DFT results

[DFT-r2SCAN] WNbCr2O8 [P2]: magnetic moment = 0.6 μB/atom